Calculated properties

| Crystal | System | Functional | Remark | Electronic energy of the intermediate (bond intact, new non-water ligand on the metal) relative to separated reactants [kJ/mol] | Relative electronic energy of TS2 (Y-O scission, separated reactants as zero) [kJ/mol] |
|---|---|---|---|---|---|
| the aqueous cleavage of the Y-O bond of Y(OH)2(H2O)-OY(OH)2(H2O) (a cluster model of Y2O3) by HF with H3O⁺ | 3 further explicit waters, etchant at 1 mol/L, its parts already together, a path on which the metal first binds the new group | ωB97M-V/SMD//B3LYP-D4 | this method missed its lab check; includes the metal's uptake of water; the metal may hold too few waters; forms with a further bridge, which can be much lower, were left out | -312.1 | -268.6 |